First-principles data

| compound | space group | case | theory | remark | result |
|---|---|---|---|---|---|
| orthorhombic PtSi | Pnma | - | r²SCAN | - | bulk modulus 189 GPa |
| Mn₂Cr₃V₃ | Pmmm | - | HSE | - | density of states within about 0.4 eV of the Fermi level 0.417 states/eV per atom |
| MoV₂Ti | - | film with its surfaces parallel to the (110) planes, ca. 9 Å thick | HISS | - | calculated band gap 0.00 eV |
| L12 TaRh3 | Pm-3m | Cr substituting for Rh, 1 in 24 | rMS-RPBEl | doubtful: it includes the strain energy of another functional's geometry | substitution energy 0.98 eV |
| TiV5 | C2/m | (110) surface, 3.6 Å film | r²SCAN | - | calculated band gap 0.00 eV |
| ordered Cd₀.₂Zn₀.₈O | I4̄m2 | point defect Hg_Zn (site 1 of 2), 1 in every 20 substituted | DD-r2SCANH | - | calculated widest gap near the Fermi level 2.182 eV; calculated gap between filled and empty levels 2.182 eV |
| VO | P4/nmm | - | r2SCAN-L | - | density of states within about 0.2 eV of the Fermi level 0.718 states/eV per atom; mean Fermi velocity 3.559 10⁵ m/s |
| AuYO₂ | R3̄m | (101̄0) slab, 10.2 Å thick | GGA-PBEsol | - | surface energy 1.76 J/m² |